When CaAcMo2O8 (I-4) is calculated with r²SCAN+U shifted to the HSE06 gap, the refractive index perpendicular to the c axis at 589 nm is 2.20 and the refractive index n in the crystallographic c direction at λ = 589 nm is 2.09.
When ScGa2Cl5 (C2/c) is calculated with r²SCAN+rVV10 shifted to the HSE06 gap, the refractive index n for 589 nm light polarised almost normal to the a–b plane is 2.13, the refractive index at 589 nm in a direction 6° from the a axis is 2.21 and the refractive index n along [010] at λ = 589 nm is 2.24.
We ran r²SCAN shifted to the HSE06 gap+SOC on PbAl2Ti2O8 (P-3) and found that its refractive index perpendicular to the c axis at 589 nm is 1.88 and its refractive index n in the crystallographic c direction at λ = 589 nm is 1.92.
We ran r²SCAN+rVV10 shifted to the HSE06 gap on PbZnCl4 (I41/amd) and found that its refractive index perpendicular to the c axis at 589 nm is 1.96 and its refractive index n in the crystallographic c direction at λ = 589 nm is 1.97.
We ran r²SCAN+U shifted to the HSE06 gap on AcMoO3 (Imma) and found that its refractive index na at 589 nm is 2.40, its refractive index n along [010] at λ = 589 nm is 2.39 and its refractive index n in the crystallographic c direction at λ = 589 nm is 2.42.
When LiPbRhF6 (P-31c) is calculated with r²SCAN shifted to the HSE06 gap, the refractive index perpendicular to the c axis at 589 nm is 1.71 and the refractive index n in the crystallographic c direction at λ = 589 nm is 1.73.
We ran r²SCAN+U shifted to the HSE06 gap on LaY3Mo4O14 (P-1) and found that its n (λ = 589 nm, E at 46° to b) is 2.27, its refractive index at 589 nm in a direction 38° from the a axis is 2.28 and its 589 nm refractive index for polarization 15° off the c-axis is 2.41.
When TlCaHfF7 (Cmcm) is calculated with r²SCAN shifted to the HSE06 gap, the refractive index na at 589 nm is 1.60, the refractive index n along [010] at λ = 589 nm is 1.61 and the refractive index n in the crystallographic c direction at λ = 589 nm is 1.60.
When ZnInVF6 (C2) is calculated with r²SCAN+U shifted to the HSE06 gap, the refractive index at 589 nm in a direction 43° from the a axis is 1.62, the refractive index n along [010] at λ = 589 nm is 1.65 and the 589 nm refractive index for polarization 44° off the c-axis is 1.66.
When I2Cl (C2) is calculated with r²SCAN+rVV10 shifted to the HSE06 gap, the index of refraction for 589 nm light polarized perpendicular to the bc-plane is 2.14, the refractive index n along [010] at λ = 589 nm is 2.92 and the refractive index n in the crystallographic c direction at λ = 589 nm is 3.73.
We ran r²SCAN shifted to the HSE06 gap on Ce3MnGaS7 (P63) and found that its refractive index perpendicular to the c axis at 589 nm is 2.48 and its refractive index n in the crystallographic c direction at λ = 589 nm is 2.47.
When CsKPo (P4/nmm) is calculated with r²SCAN+rVV10 shifted to the HSE06 gap, the refractive index perpendicular to the c axis at 589 nm is 2.27 and the refractive index n in the crystallographic c direction at λ = 589 nm is 2.32.
We ran r²SCAN shifted to the HSE06 gap on CsOCN (Ima2) and found that its refractive index na at 589 nm is 1.51, its refractive index n along [010] at λ = 589 nm is 1.66 and its refractive index n in the crystallographic c direction at λ = 589 nm is 1.67.
When C6H6LiNO4 (P21/c) is calculated with r²SCAN+rVV10 shifted to the HSE06 gap, the refractive index at 589 nm in a direction 43° from the a axis is 1.50, the refractive index n along [010] at λ = 589 nm is 1.86 and the 589 nm refractive index for polarization 42° off the c-axis is 2.10.
When BaCu2GeS4 (I222) is calculated with r²SCAN shifted to the HSE06 gap, the refractive index na at 589 nm is 2.63, the refractive index n along [010] at λ = 589 nm is 2.48 and the refractive index n in the crystallographic c direction at λ = 589 nm is 2.50.
We ran r²SCAN shifted to the HSE06 gap+SOC on PbSnAt4 (P2/m) and found that its 589 nm refractive index for polarization 14° off the c-axis is 3.81, its refractive index n along [010] at λ = 589 nm is 3.95 and its refractive index at 589 nm in a direction 14° from the a axis is 3.74.
We ran r²SCAN+U shifted to the HSE06 gap on ZnVSF5 (P-1) and found that its n (λ = 589 nm, E at 49° to b) is 0.43, its refractive index at 589 nm in a direction 42° from the a axis is 1.57 and its 589 nm refractive index for polarization 22° off the c-axis is 1.74.
We ran r²SCAN shifted to the HSE06 gap on K2ScAlO4 (I-4) and found that its refractive index perpendicular to the c axis at 589 nm is 1.69 and its refractive index n in the crystallographic c direction at λ = 589 nm is 1.67.
When YCuW2O8 (P2/c) is calculated with r²SCAN shifted to the HSE06 gap, the refractive index n along [010] at λ = 589 nm is 2.42, the refractive index at 589 nm in a direction 36° from the a axis is 2.71 and the 589 nm refractive index for polarization 13° off the c-axis is 2.96.
When KLiPu2O4 (Cmcm) is calculated with r²SCAN shifted to the HSE06 gap, the refractive index na at 589 nm is 2.86, the refractive index n along [010] at λ = 589 nm is 2.25 and the refractive index n in the crystallographic c direction at λ = 589 nm is 2.11.
We ran r²SCAN+U shifted to the HSE06 gap on Mn3Si3O10 (C2/c) and found that its refractive index at 589 nm in a direction 20° from the a axis is 1.76, its refractive index n along [010] at λ = 589 nm is 1.87 and its 589 nm refractive index for polarization 17° off the c-axis is 1.92.
When Sr6YGa(BO3)6 (R-3) is calculated with r²SCAN shifted to the HSE06 gap, the refractive index perpendicular to the c axis at 589 nm is 1.73 and the refractive index n in the crystallographic c direction at λ = 589 nm is 1.74.
We ran r²SCAN+rVV10 shifted to the HSE06 gap on Pb2TmPaS6 (R3) and found that its refractive index perpendicular to the c axis at 589 nm is 2.89 and its refractive index n in the crystallographic c direction at λ = 589 nm is 2.79.
We ran r²SCAN shifted to the HSE06 gap on BaPbOsO6 (P312) and found that its refractive index perpendicular to the c axis at 589 nm is 0.16 and its refractive index n in the crystallographic c direction at λ = 589 nm is 2.55.
When Rb2MoIBr5 (I4mm) is calculated with r²SCAN+U+rVV10 shifted to the HSE06 gap, the refractive index perpendicular to the c axis at 589 nm is 2.70 and the refractive index n in the crystallographic c direction at λ = 589 nm is 2.09.
We ran r²SCAN+rVV10 shifted to the HSE06 gap on Rb3Ho3ThTe8 (R-3m) and found that its refractive index perpendicular to the c axis at 589 nm is 2.98 and its refractive index n in the crystallographic c direction at λ = 589 nm is 2.57.
We ran r²SCAN+U+rVV10 shifted to the HSE06 gap on PbCd2MnCl8 (P2/m) and found that its refractive index at 589 nm in a direction 40° from the a axis is 1.95, its 589 nm refractive index for polarization 39° off the c-axis is 1.97 and its refractive index n along [010] at λ = 589 nm is 2.01.
When CuAuF5 (P-1) is calculated with r²SCAN shifted to the HSE06 gap, the refractive index at 589 nm in a direction 40° from the a axis is 1.63, the n (λ = 589 nm, E at 38° to b) is 1.96 and the 589 nm refractive index for polarization 32° off the c-axis is 2.02.
We ran r²SCAN shifted to the HSE06 gap+SOC on UO2F2 (R-3m) and found that its refractive index perpendicular to the c axis at 589 nm is 1.59 and its refractive index n in the crystallographic c direction at λ = 589 nm is 1.89.
We ran r²SCAN shifted to the HSE06 gap on LiSr3IrO6 (C2/c) and found that its refractive index n along [010] at λ = 589 nm is 1.53, its 589 nm refractive index for polarization 15° off the c-axis is 2.00 and its refractive index at 589 nm in a direction 18° from the a axis is 3.41.
When NaCu2AcF8 (I422) is calculated with r²SCAN shifted to the HSE06 gap, the refractive index perpendicular to the c axis at 589 nm is 1.49 and the refractive index n in the crystallographic c direction at λ = 589 nm is 1.51.
When Gd2US5 (Pnma) is calculated with r²SCAN shifted to the HSE06 gap, the refractive index na at 589 nm is 2.94, the refractive index n along [010] at λ = 589 nm is 2.95 and the refractive index n in the crystallographic c direction at λ = 589 nm is 3.01.